First-principles data

- SiHCl₂ adsorbed on the silicon-terminated (112) face of tetragonal WSi₂ already covered with 12.9 oxygen atoms per square nanometer, 1.24 nm² cell: RPBE//rev-vdW-DF2 (remark: the same calculation in rev-vdW-DF2 missed its lab check on clean surfaces; the surface itself rearranges; may include a further rebuilding of the surface) ΔE_form with HCl, SiH₄ and H₂ gases as the energy reference -0.90 eV